amorphous hydrogenated silicon-rich nitride (SiN:H) with 13 atomic percent hydrogen (simulation cell Si$_{52}$N$_{56}$H$_{16}$), reaction Si-Si + HF → Si-F + H-Si of one molecule with one Si-Si bond, at one 2.44 Å bond picked for a low product, with the attacked Si bonded to 3 N and 1 Si, and the leaving Si to 3 N and 1 Si at angles of 90°, 114° and 119° to the bond, with the molecule beside it, before it reacts by r²SCAN+rVV10 (remark: the glass is a bond-switching model) => Bader charge on the attacked Si atom 2.31 e, Bader charge q(Si) of the leaving atom 2.28 e, QTAIM charge of the molecule's F atom -0.81 e, Bader effective charge of the H atom that undergoes transfer 0.64 e
porous OSG (SiCOH) network of composition Si$_{27}$C$_{18}$O$_{45}$H$_{54}$ with three Si atoms for every two methyl groups, reaction Si-O + HCl → Si-Cl + H-O of one molecule with one Si-O bond, at one 1.62 Å bond picked as typical, with the attacked Si bonded to 3 O and 1 C, and the leaving O to 2 Si at an angle of 141° to the bond, before the molecule comes by r²SCAN+rVV10 (remark: the glass is a bond-switching model) => Bader charge on the attacked Si atom 3.15 e, Bader charge q(O) of the leaving atom -1.64 e